Simulation summary

When a neutral nitrogen vacancy defect (VN) in TiTaN<sub>2</sub> [P4/mmm] (1b lattice site, (x, y, z) = (0, 0, 0.5), N-rich chemical potential limit) is calculated with r²SCAN (remark: Another defect let the crystal relax to a form that is 3 meV per atom lower, so the crystal may be unstable, though in a metal so small a gain may come from the sampling of k-points), the unrelaxed formation energy is 2.00 eV and the change of net moment is 0.0 μB.

We ran r²SCAN on a neutral nickel vacancy defect (VNi) in ZnNiCr<sub>4</sub>S<sub>8</sub> [F-43m] (Ni-rich) and found that its unrelaxed formation energy is 1.86 eV and its change of net moment is 0.0 μB.

We ran r²SCAN on a neutral copper vacancy defect (VCu) in CaCu<sub>2</sub>O<sub>3</sub> [Pmmn] (Cu-rich) and found that its unrelaxed formation energy is 3.35 eV and its change of net moment is 1 μB.

We ran r2SCAN+rVV10 on a neutral Rb vacancy in Rb3Ti3P7S25 [P63] (Rb-rich) and found that its unrelaxed formation energy is 4.66 eV.

When a neutral boron vacancy defect (VB) in tetragonal Mn<sub>2</sub>B [I4/mcm] (B-rich) is calculated with r²SCAN, the unrelaxed formation energy is 1.92 eV.

We ran r²SCAN on a neutral cobalt vacancy defect (VCo) in YCoGa [Pnma] (Co-rich) and found that its unrelaxed formation energy is 0.71 eV and its change of net moment is 1.4 μB.

When a neutral rhodium vacancy defect (VRh) in parkerite-type Rh<sub>3</sub>Bi<sub>2</sub>Se<sub>2</sub> (Wyckoff site 4g, x = 0, y = 0.24, z = 0, rhodium-rich environment) is calculated with r²SCAN, the unrelaxed formation energy is 0.99 eV and the change of net moment is 0.0 μB.

When a neutral molybdenum vacancy defect (VMo) in Ba<sub>2</sub>Mo<sub>3</sub>As<sub>3</sub> [P-6m2] (Wyckoff site 3k, x = 0.58, y = 0.42, z = 0.5, molybdenum-rich growth) is calculated with r²SCAN, the unrelaxed formation energy is 3.10 eV and the change of net moment is 0.0 μB.